Computed values

[DFT-r2SCAN] V2RhC (R-3m, rhombohedral): number of 3d electrons per vanadium atom in filled states = 3.8, V 3d-band center vs. EF (occupied states) = -2.84 eV, number of 4d electrons per rhodium atom in filled states = 8.2, Rh 4d-band center vs. EF (occupied states) = -2.93 eV, number of 2p electrons per carbon atom in filled states = 3.3, C 2p-band center vs. EF (occupied states) = -4.83 eV
[DFT-r2SCAN] YCuGe2 (P21/m): NN Cu–Ge separation = 2.44 Å, NN Ge–Ge separation = 2.50 Å, NN Y–Ge separation = 2.93 Å
[DFT-r2SCAN] ordered Na2AgSb0.5P0.5 (Amm2, orthorhombic): valence-band separation Ev1 − Ev2 = 0.13 eV
[DFT-r2SCAN] Mg2ZrRh (P4mm, tetragonal): density of electronic states at εF = 0.62 per eV per atom